* orthorhombic InGaNAs (110) in Pmc2_1, t_film = 16.4 Å: r²SCAN+D4 conduction band minimum below the vacuum level 4.67 eV
* orthorhombic VIn15 in Fmm2, middle pair: LDA density of states N(E) averaged over approximately EF ± 0.4 eV 0.552 states/eV per atom, spin polarization around the Fermi energy 12.79 %, total spin moment per cell 5.693 μ_B, maximum spin magnetic moment on a single atom 2.958 μ_B
* monoclinic MgMnF4 (010) in C2/c, t_film = 10.8 Å: r2SCAN maximum spin magnetic moment on a single atom 4.418 μ_B
* orthorhombic RbTlAu2I4 (001) in I222, t_film = 13.0 Å: PBEsol calculated band gap 2.32 eV
* monoclinic SiO2 (001) in P2_1/c, t_film = 4.1 Å: r2SCAN IP 8.68 eV [lab value: SiO2 (amorphous): ionisation energy 9.4 eV]
* Sc5Rh6Ga in Immm, (001) surface, 20.0 Å film: PBEsol work function Φ 4.08 eV
* orthorhombic BaCu2SnSe4 in Ama2, substitutional Pb impurity at the Sn site, 1 out of 4: HSE12s (remark: doubtful) calculated widest band gap in the vicinity of the Fermi level 1.398 eV [lab value: undoped BaCu2SnSe4 (orthorhombic, Ama2): band gap 1.72 eV]
* A15 Ti3Pt, substitutional Zn impurity at the Ti site, 1 out of 24: PBEsol density of states N(E) averaged over approximately EF ± 0.4 eV 1.142 states/eV per atom